{"formula": "Nb7SeZr2", "sg": "P4/mmm", "xc": "r2SCAN+rVV10", "total magnetic moment per atom [μB/atom]": 0.00}
{"formula": "KCuAlF6", "sg": "P4mm", "case": "bands: pbesol", "xc": "constrained RPA (on PBEsol's bands without spin)", "partially screened Coulomb interaction U of the frontier d bands (cRPA) [eV]": 8.5, "cRPA Hund's coupling J for the frontier d bands [eV]": 0.60, "U/W for the frontier d manifold in the constrained random-phase approximation": 2.88, "energy needed to transfer an electron from one ion to another, normalized by its orbitals' broadening from hopping": 4.36}
{"formula": "SrAs2S4", "sg": "P1", "xc": "r2SCAN", "total magnetic moment per atom [μB/atom]": 0.00}
{"formula": "MnO (manganese(II) oxide)", "sg": "I-4m2", "xc": "r2SCAN+U", "total magnetic moment per atom [μB/atom]": 0.00}
{"formula": "FeH4NSe2", "sg": "C2/m", "xc": "r2SCAN+rVV10", "mean atomic volume [Å³/atom]": 13.7}
{"formula": "WNi3P2", "sg": "P21/m", "xc": "PBE", "ΔEf [eV per atom]": -0.42}
{"formula": "SbBO4", "sg": "Cmcm", "xc": "r2SCAN", "D_calc [g/cm^3]": 5.46, "energy relative to competing phases [meV/atom]": 68, "cohesion energy [eV per atom]": 5.17}
{"formula": "AlEuH5", "sg": "P21", "xc": "r2SCAN", "ΔEf [eV per atom]": -0.40}
{"formula": "Sr2ZnP2", "sg": "Pmmn", "xc": "r2SCAN+rVV10", "D_calc [g/cm^3]": 4.03, "energy relative to competing phases [meV/atom]": -52, "cohesion energy [eV per atom]": 3.65}
{"formula": "ZrH (zirconium monohydride)", "sg": "R-3m", "xc": "r2SCAN", "ΔEf [eV per atom]": -0.40}
{"formula": "AlF6KLi2", "sg": "P312", "xc": "r2SCAN", "total magnetic moment per atom [μB/atom]": 0.00}
{"formula": "LiBaBr3", "sg": "P63/m", "xc": "HSEsol", "theoretical VBM–CBM gap [eV]": 5.81}
{"formula": "BF3Ga2O3", "sg": "P21212", "xc": "HSE06", "theoretical VBM–CBM gap [eV]": 6.10}
{"formula": "As5Hf4Li3", "sg": "R-3m", "case": "nonmagnetic calculation", "xc": "r2SCAN", "shear elastic modulus [GPa]": 62, "E [GPa]": 152}
{"formula": "Cs2PbO3", "sg": "Cmc21", "xc": "PBE", "total magnetic moment per atom [μB/atom]": 0.00}
{"formula": "CrO5V", "sg": "Cc", "xc": "r2SCAN+U", "mean atomic volume [Å³/atom]": 9.9}